Task: estimate the r²SCAN+rVV10 result for a shorted capacitor of polar (Pca21) Hf0.5Zr0.5O2 (111) between Si-ended CoSi2(111) electrodes (6 cation planes thick, ordered alloy, fluorite-type CoSi2 strained to fit the film, abrupt single-domain model, polarization counted from cubic fluorite, at the interface that the polarization points toward) (remark: not checked against measurements).
Answer: interfacial O–Si contact density (O in the film, Si in the electrode) 4.4 per nm², length of the shortest contact between oxygen in the film and silicon in the electrode 1.71 Å, avg. contact length, film O to electrode Si 1.75 Å, interfacial Zr–Si contact density (Zr in the film, Si in the electrode) 8.8 per nm², length of the shortest contact between zirconium in the film and silicon in the electrode 3.01 Å and avg. contact length, film Zr to electrode Si 3.16 Å

Q: What does r²SCAN+rVV10 give for a shorted capacitor of polar (Pca21) HfO2 (001) between Si-ended MoSi2(001) electrodes (8 cation planes thick, tetragonal MoSi2 strained to fit the film, abrupt single-domain model, polarization counted from cubic fluorite, at the interface that the polarization points toward) (remark: not checked against measurements; the film reconstructed here)?
A: The interfacial O–Si contact density (O in the film, Si in the electrode) is 3.8 per nm², the length of the shortest contact between oxygen in the film and silicon in the electrode is 1.71 Å, the avg. contact length, film O to electrode Si is 1.72 Å, the interfacial Hf–Si contact density (Hf in the film, Si in the electrode) is 17.2 per nm², the length of the shortest contact between hafnium in the film and silicon in the electrode is 2.64 Å and the avg. contact length, film Hf to electrode Si is 2.93 Å.